With DFT-r2SCAN, we obtain for Mo impurity at the (11-23) symmetric tilt boundary with [1-100] tilt axis in hexagonal close-packed Ru (substituting for Ru 0.6 Å from the boundary plane, one solute atom per 0.83 nm²) (remark: this method missed its lab check) a segregation energy relative to a substitutional site in bulk Ru (negative = favorable segregation) of -0.30 eV.